[GGA-PBEsol] SnSi4C5 in P3m1, +2% uniaxial strain along [0001]: volume = 11.6 Å³ per atom
[GGA-PBE] LiAg2Al in Fm-3m, on the lattice of LiAg2In: elastic constant C44 = 34.24 GPa, Poisson's ratio (Hill average) = 0.243, longitudinal speed of sound in a polycrystal = 3.300 km/s, transverse speed of sound in a polycrystal = 1.924 km/s, elastic Debye temperature = 240.7 K